Simulation summary

Within DD-PBE0 on HSE06 geometries, a complex of Zr on the Al site and Zr on the Al site (ZrAl–ZrAl) in alpha-Al2O3 in R-3c (charge -1, spin 1/2, about Ci symmetry, nucleus: Al with 6 O at 1.85 to 2.00 Å, 2.91 Å from the atom with the most spin, mean of 2 alike) is found to have a ²⁷Al quadrupolar coupling constant of 2.69 MHz and a net unpaired spin inside the atomic Voronoi polyhedron of 0.002 electrons.
Within PBEsol on HSE06 geometries, Ge on Al's site next to interstitial N in wurtzite AlN in P63mc (charge -1, spin 1/2, about Cs symmetry, nucleus: Al with 4 N at 1.89 to 1.91 Å, 2.72 Å from the atom with the most spin, mean of 2 alike) (remark: this charge is never the stable one) is found to have a ²⁷Al quadrupolar coupling constant of -1.67 MHz and a net unpaired spin inside the atomic Voronoi polyhedron of 0.040 electrons.